Calculated properties

formula & symmetry & system & functional & result \\
\hline
AuCo2Sn2 & Pmma & - & DFT-r2SCAN & magnetic moment 0.2 μB/atom \\
SnAl$_5$Sr$_4$ & #38 & same cell size and shape as Sr$_4$Al$_5$Ga & DFT-PBEsol & elastic Debye temperature 289.3 K \\